DFT results

Q: What does DFT (LDA) give for triclinic Ca₂Zr₂PbGeO₁₀ (P1, triclinic) (remark: doubtful: the cell and its end members may not have kept one structure)?
A: The energy of mixing from CaZrGeO5 and CaZrPbO5 in the P-1 structure is 19.05 meV/atom.